Simulation summary

- ordered Zr0.25Ti0.75C [I4/mmm, #139]: r²SCAN formation enthalpy -0.98 eV per atom
- ZnSrBa [F-43m, #216]: MS-B86bl formation enthalpy 0.03 eV per atom
- CuSrPF [P4/nmm, #129]: PET-MAD-S 1.6 (machine-learned potential) formation enthalpy -1.99 eV per atom
- La2Co2Al [Immm]: AM05 (remark: doubtful: it includes the strain energy of another functional's geometry) formation enthalpy -0.21 eV per atom
- ordered Mo0.5W0.5Pt4 [P4/m, #83]: r²SCAN formation enthalpy -0.28 eV per atom
- In2Ga5N4As3 [Cm]: GGA-PBEsol formation enthalpy -0.13 eV per atom
- Sn2Se3 [R-3m]: DFT-LDA formation enthalpy -0.36 eV per atom
- Nb2CSb MAX phase [P6_3/mmc, #194]: optB88-vdW formation enthalpy -0.40 eV per atom
- Y2NiZnSi2 [Pmm2]: r²SCAN formation enthalpy -0.79 eV per atom
- NbCu2 [Immm]: r²SCAN formation enthalpy 0.13 eV per atom
- LaLuCu2O2Te2 [P4mm]: SevenNet-0 (machine-learned potential) formation enthalpy -1.87 eV per atom
- LaCaSi2 [Amm2, #38]: PET-OMat-S (machine-learned potential) formation enthalpy -0.64 eV per atom
- GaTa2 [I4/mmm, #139]: r²SCAN formation enthalpy -0.15 eV per atom
- Zn2Cd2MgPbSe6 [Cm, #8]: HSE formation enthalpy -0.82 eV per atom
- In2AlGaAs4 [P2/m, #10]: GGA-PBEsol formation enthalpy -0.04 eV per atom
- NiTiGe [Pnma, #62]: vdW-DF-cx (remark: doubtful: it includes the strain energy of another functional's geometry) formation enthalpy -0.70 eV per atom
- SnAl4As2Se [I-42m, #121]: PET-MAD-S 1.6 (machine-learned potential) formation enthalpy -0.42 eV per atom
- LaKCsFrI6 [F-43m, #216]: r2SCAN+D3(BJ) formation enthalpy -1.96 eV per atom
- LuZr3Al8 [P3m1]: r2SCAN+D3(BJ) formation enthalpy -0.60 eV per atom
- AuBiOSe [Cmme, #67]: MACE-MPA-0 (machine-learned potential) formation enthalpy -0.67 eV per atom
- sodium hexafluorozirconate (Na2ZrF6) [P-31m, #162]: r2SCAN+D3(BJ) formation enthalpy -3.65 eV per atom
- RuTaAs [F-43m, #216]: GGA-PBEsol formation enthalpy -0.41 eV per atom
- ScLaInSn [F-43m]: HSE formation enthalpy -0.54 eV per atom
- Hf2As3S [P4mm, #99]: revTPSS formation enthalpy -0.99 eV per atom